DFT results

Sr2P2Se6 [P21/c] | diffusion Monte Carlo on cohesion (with LDA's fixed nodes) | DMC atomization energy per atom 3.68 eV atom⁻¹
Sr2BeO3 [C2/c] | r2SCAN meta-GGA | formation energy per atom -2.90 eV atom⁻¹
MgCrAs [Amm2] | r2SCAN+DMFT at 600 K with a fixed double counting | magnetic-ion share of the DMFT DOS at the gap edge where that share is smaller (0 if gapless or if a wide band sets the gap) 0.00 %
Yb2Fe3O7 [P63/mmc], (10-10) surface | r2SCAN meta-GGA | E_vac − EF 4.38 eV
MgNiGe2O6 [C2/c] | r2SCAN+DMFT at 600 K | DMFT fractional weight of one magnetic ion species in the states at the poorer gap edge 0.00 %
Ag2O3 [Fdd2] | r2SCAN meta-GGA | formation energy per atom -0.04 eV atom⁻¹; vs experiment: formation enthalpy = 33.9 kJ/mol (298 K)
epsilon-NbN [P63/mmc] | r2SCAN meta-GGA | formation energy per atom -1.09 eV atom⁻¹; vs experiment: NbN (hexagonal): formation enthalpy = -56.8 kcal/mol
LiSrN [P42/mmc] | r2SCAN meta-GGA | net magnetization 0.00 Bohr magnetons per atom
MgCrF6 [R-3] | r2SCANh | calculated smallest valence-to-conduction band separation at the same k-point 2.33 eV | density ρ 3.30 g/cm^3 | signed distance to the hull of all other phases (positive above) -44 meV/atom
CaVO2 [R-3m] | r2SCAN+U | formation energy per atom -2.71 eV atom⁻¹
Y4GeS3 [R-3m], temperature: 300 | Boltzmann equation in r2SCAN | mean ratio of phonon line width to phonon frequency at 300 K (DFT-BTE, r2SCAN) 0.78 % | fractional contribution of intermode tunnelling to κph at T = 300 K from the phonon Boltzmann equation in r2SCAN 1.12 %
Ti8C5 [R-3m] | r2SCAN meta-GGA | density ρ 4.58 g/cm^3 | signed distance to the hull of all other phases (positive above) 21 meV/atom | cohesion energy 6.66 eV atom⁻¹ | electronic density of states at the Fermi level N(EF) 0.34 per eV per atom
LuFeB4 [Pbam] | r2SCAN meta-GGA | shear modulus 198 GPa | Young's modulus E 451 GPa
TaRu2 [Pnma] | PBEsol+DMFT at 600 K with a fixed double counting | magnetic-ion share of the DMFT DOS at the gap edge where that share is smaller (0 if gapless or if a wide band sets the gap) 0.00 %
Hf(CN2)2 [Pbcn] | r2SCAN+rVV10 | shear modulus 19 GPa | Young's modulus E 51 GPa
SbSeBr [Pnma] | diffusion Monte Carlo on cohesion (with LDA's fixed nodes, against r2SCAN+rVV10) | DMC correction to E_coh -0.15 eV atom⁻¹